Simulation summary

| Crystal | Space group | Case | Method | Remark | Magnetic moment [Bohr magnetons per atom] |
|---|---|---|---|---|---|
| cubic MgCr₅S₈ (magnesium chromium sulfide) | F4̄3m | - | r²SCAN-L | - | 1.1 |
| tetragonal CrN (chromium nitride) | I4/mmm | - | DFT-r2SCAN | - | 0.0 |
| tetragonal BaCaMnO₄ (barium calcium manganese oxide) | I4mm | +1% [001] uniaxial strain | r²SCAN-L | - | 0.0 |
| MgVRh2 | Fm-3m | - | DFT (LDA) | - | 0.1 |
| tetragonal Y-Co-Zn compound Y₃CoZn₂ | P4/mmm | - | DFT (LDA) | - | 0.1 |
| tetragonal Cs₂MnF₄ (cesium manganese fluoride) | I4/mmm | - | PBEsol+SOC | not the ground state | 0.7 |
| W3Co4Ag | P3m1 | - | rMS-RPBEl | - | 0.7 |
| cubic Rb₂MoBr₆ (rubidium molybdenum bromide) | Fm3̄m | - | DFT-r2SCAN | - | 0.2 |
| tetragonal La₂Rh₄FeAs₃ (lanthanum rhodium iron arsenide) | P4̄m2 | - | DFT-HSE06 | - | 0.3 |
| hexagonal PuH₃ (plutonium hydride) | P6₃/mmc | - | DFT-r2SCAN | - | 1.2 |
| tetragonal Gd₄Fe₃ReSi₄ (gadolinium iron rhenium silicide) | I4̄2m | - | PBEsol+SOC | - | 2.5 |
| orthorhombic Fe-Co-Pt-Ni compound Fe₃CoPtNi₇ | Pmm2 | - | MS-B86bl | - | 1.4 |
| cubic Ti-Co-Bi compound TiCoBi | F4̄3m | in the unit cell of TiCoSb | SCAN | - | 0.0 |
| rhombohedral As₂CaFeO₆ | R3 | - | DFT-PBEsol | - | 0.4 |
| rhombohedral MnCo₄Te₆ (manganese cobalt telluride) | R3̄ | biaxial ε∥ = -3%, (0001) plane | DFT-PBEsol | not the ground state | 0.3 |
| tetragonal Co-Ni-Al compound CoNi₃Al₄ | P4/mmm | - | DFT-HSE06 | - | 0.2 |
| K2VCl3F | Immm | spins ferromagnetic | optB88-vdW | - | 0.4 |
| tetragonal Fe-Ti-Ga compound FeTi₂Ga₂ | P4/mbm | - | DFT-PBEsol | - | 0.2 |
| trigonal HfSnVS₆ (hafnium tin vanadium sulfide) | P312 | - | sX-LDA | - | 0.2 |
| tetragonal C₄H₁₂Cl₂CoN₂₀ | P4nc | under 4 GPa | DFT-r2SCAN | - | 0.0 |
| NbVS2Se2 | P-3m1 | spins alternating (0001) planes | r²SCAN+rVV10 | - | 0.0 |
| cubic Mo-Pt-Ag-Al compound MoPtAgAl | F4̄3m | - | LDA (VWN) | - | 0.2 |
| TiVNb2S8 | P-3m1 | - | rVV10 | - | 0.1 |
| CaNiO2 | P4/mmm | - | TASK | - | 0.0 |